First-principles data

PBEsol run on MgZnSe2 [Cm], +1.2% uniaxial strain along [001] finished: cell parameter a = 15.10 angstrom, lattice constant b = 4.067 angstrom, unit cell dimension c = 7.194 angstrom, D_calc = 4.223 g/cm^3, ⟨d_NN⟩ = 2.478 angstrom, shortest Mg–X distance (X in the first shell) = 2.539 angstrom
PBE run on calcium ruthenium trioxide [I4/mcm] finished: cell parameter a = 5.435 angstrom, unit cell dimension c = 7.937 angstrom, D_calc = 5.358 g/cm^3, ⟨d_NN⟩ = 2.076 angstrom
PBEsol run on MoB2 [P63/mmc] finished: cell parameter a = 2.999 angstrom, unit cell dimension c = 13.87 angstrom, D_calc = 7.226 g/cm^3, ⟨d_NN⟩ = 1.929 angstrom, shortest B–X distance (X in the first shell) = 1.732 angstrom, longest B–neighbour distance in the first coordination sphere = 1.845 angstrom; vs measured: MoB2 (hexagonal, P6/mmm): density = 7.99 g/cm³ (theoretical density)
PBE run on Ho2Fe17C [C2/m] finished: cell parameter a = 9.583 angstrom, lattice constant b = 8.571 angstrom, unit cell dimension c = 6.385 angstrom, interaxial angle β in the conventional cell = 99.20 °
r2SCAN run on NbP2Ta [Imm2], Imm2 atomic arrangement with 17% mixed pairs finished: cell parameter a = 3.326 angstrom, lattice constant b = 3.330 angstrom, unit cell dimension c = 34.33 angstrom, D_calc = 8.798 g/cm^3, ⟨d_NN⟩ = 2.533 angstrom
PBEsol run on GePt2Si [Pmn21] finished: cell parameter a = 3.626 angstrom, lattice constant b = 5.710 angstrom, unit cell dimension c = 6.001 angstrom, D_calc = 13.12 g/cm^3, ⟨d_NN⟩ = 2.458 angstrom, shortest Pt–X distance (X in the first shell) = 2.419 angstrom
rev-vdW-DF2 run on MoS6Sn2 [R-3] finished: cell parameter a = 6.396 angstrom, unit cell dimension c = 16.46 angstrom, D_calc = 4.491 g/cm^3, ⟨d_NN⟩ = 2.466 angstrom
PBEsol run on spinel ZnGa2O4 [Fd-3m] finished: cell parameter a = 8.346 angstrom, D_calc = 6.143 g/cm^3, ⟨d_NN⟩ = 1.978 angstrom, shortest O–X distance (X in the first shell) = 1.970 angstrom, longest O–neighbour distance in the first coordination sphere = 1.997 angstrom; vs measured: a = 8.323 Å (spinel), density = 6.1544 g/cm³
PBE+U run on GeO5VY [P-1] finished: cell parameter a = 5.454 angstrom, lattice constant b = 5.804 angstrom, unit cell dimension c = 7.122 angstrom
PBE+U run on Co4GdP12 [Im-3] finished: cell parameter a = 7.802 angstrom
r2SCAN run on Al3GaO12Zn6 [Cm], (001) plane strained biaxially by -1% finished: cell parameter a = 27.47 angstrom, lattice constant b = 3.098 angstrom, unit cell dimension c = 5.479 angstrom, D_calc = 5.244 g/cm^3, ⟨d_NN⟩ = 1.920 angstrom, shortest Al–X distance (X in the first shell) = 1.764 angstrom
PBE+U run on Ag6TiV2F18 [P1] finished: cell parameter a = 5.384 angstrom, lattice constant b = 9.640 angstrom, unit cell dimension c = 9.794 angstrom
PBEsol run on C2Ge2Si3Zr [R3m], pressure: 4 GPa finished: cell parameter a = 3.035 angstrom, unit cell dimension c = 43.27 angstrom, D_calc = 4.975 g/cm^3, ⟨d_NN⟩ = 2.118 angstrom, shortest Si–X distance (X in the first shell) = 1.835 angstrom, longest Si–neighbour distance in the first coordination sphere = 2.642 angstrom
PBE run on CrGeTe3, 2D sheet finished: cell parameter a = 6.892 angstrom, ⟨d_NN⟩ = 2.612 angstrom, thickness d from the bottommost to the topmost atom = 3.445 angstrom, shortest Cr–X distance (X in the first shell) = 2.773 angstrom, longest Cr–neighbour distance in the first coordination sphere = 2.773 angstrom
PBE+D3(BJ) run on BiC2Nb [P63mc] finished: cell parameter a = 3.455 angstrom, unit cell dimension c = 14.20 angstrom, D_calc = 7.377 g/cm^3, ⟨d_NN⟩ = 2.117 angstrom, shortest C–X distance (X in the first shell) = 2.053 angstrom, longest C–neighbour distance in the first coordination sphere = 2.301 angstrom
r2SCAN run on MoTe4W, 2D sheet finished: cell parameter a = 3.562 angstrom, lattice constant b = 6.170 angstrom, ⟨d_NN⟩ = 2.727 angstrom, thickness d from the bottommost to the topmost atom = 3.589 angstrom, shortest W–X distance (X in the first shell) = 2.726 angstrom, longest W–neighbour distance in the first coordination sphere = 2.729 angstrom